Calculations on ordered In$_{0.5}$Sc$_{0.5}$N (space group P3m1, trigonal) with PET-OMat-S (machine-learned potential) yield an elastic stiffness c44 of 48.80 GPa.
Calculations on ordered Sc$_{0.5}$Al$_{0.5}$N (space group P3m1, trigonal) with PBE0 yield a computed E$_{g}$^dir of 5.219 eV.
With DFT (LDA), we obtain for Hf$_{3}$MoN$_{4}$ (space group Pmn2$_{1}$, orthorhombic) (uniaxial ε_[001] = +2.4%, ε$_{⊥}$ = 0) a mean nearest-neighbour distance of 2.219 Å, a shortest Mo–neighbor distance in the first coordination shell of 2.208 Å and a first-shell Mo bond distance (max.) of 2.290 Å.
Calculations on Rb$_{2}$Sn$_{2}$O$_{3}$ (space group R$\bar{3}$m, rhombohedral) with DFT (PBE) yield a min. optical phonon freq. at Γ (imag. as negative) of 29.81 cm-1.
With DFT (PBEsol), we obtain for Ag2CuTi (space group P4/mmm) (at 16 GPa) a lattice constant a of 3.754 Å, a c of 4.017 Å, a density of 9.597 g/cm³ and a mean nearest-neighbour distance of 2.655 Å.
With AM05+U, we obtain for tetragonal Sr$_{3}$Ru$_{2}$O$_{7}$ a near-Fermi-level density of states (DOS, window half-width ≈ 0.4 eV) of 0.471 states/eV per atom, a spin polarization near E$_{F}$ of -15.69 % and a maximum site-projected spin moment of 1.284 Bohr magnetons.
With SCAN, we obtain for RuPt (space group P$\bar{6}$m2, hexagonal) (under 6 GPa pressure) a near-Fermi-level density of states (DOS, window half-width ≈ 0.2 eV) of 1.283 states/eV per atom and a mean carrier speed at the Fermi energy of 3.815 10⁵ m/s.
With SevenNet-l3i5 (machine-learned potential), we obtain for Hg$_{2}$Zn$_{5}$S$_{6}$Se (space group R3m, rhombohedral) a formation energy from the elements of -0.58 eV atom⁻¹.